Calculated properties

crystal  method  remark  adsorption energy difference between the foot of the step and the terrace (step minus terrace, negative if the step is favored) [eV]
lone iridium adatom at an A step on Ir(111) whose edge has antimony in every second site  r2SCAN+rVV10  the adatom is metastable, as it's lower once it enters or rearranges the surface; the added element's arrangement is assumed  -1.323